Computed values

Compound, Symmetry, Functional, Remark, Result
tetragonal Zn2SnS4, #121, r2SCAN, -, total magnetic moment per atom 0.00 μB per atom
film of Nb3Mo on Al2O3, -, r²SCAN with HSE06 band edges, a learned potential made the glass; doubtful, Schottky barrier height for holes 4.54 eV
cubic YPd3(100)/defect chalcopyrite ZnAl2Se4(001) interface, -, r²SCAN+rVV10 with HSE06 band edges, this method failed a lab check: a barrier's change between two metals on one substrate, Schottky barrier height for electrons 1.71 eV; Schottky barrier height for holes 1.52 eV
Y contact on AlGaAs2(001), -, r²SCAN with HSE06 band edges, this method failed a lab check: a barrier's change between two contacts on one III–V crystal; this method failed a lab check: a barrier's change between two nitrides or other such compounds on Si or Ge, Schottky barrier height for electrons 0.338 eV; Schottky barrier height for holes 1.40 eV